We ran LAK on r²SCAN geometries on an O atom (bonded to 1 In and 2 Zn; 3.67 Å from the defect) at interstitial H (charge +1; as a hydroxyl; nearest metals Zn at 2.4 Å, Zn at 2.5 Å, In at 2.7 Å, Ga at 3.5 Å and In at 3.6 Å) in a-InGaZnO4 (low density, 5.24 g/cc) (remark: such values missed their lab check; a learned potential made the glass) and found that its oxygen-17 quadrupolar coupling C_Q is 3.89 MHz. We ran rev-vdW-DF2//r²SCAN+rVV10 on the ligand transfer F* + AlCl(CH3)2 → CH3* + AlFCl(CH3), which hands CH3 to a top Al atom (originally bonded to 6 F) on alpha-AlF3 (01-12), 6-fold coordinated site (1.92 nm² cell) (remark: r2SCAN+rVV10 missed its lab check on barriers; a higher saddle may lie on the way; a lower path may exist; the barrier may be largely the molecule's release from another site; the saddle may be that of another motion) and found that its ΔE‡ relative to the adsorbed state is 1.37 eV, its ETS − E_separated reactants is -0.54 eV, its reverse barrier from the adsorbed products is 1.84 eV and its overall barrier including desorption (largest rise from any state to a later one) is 2.46 eV.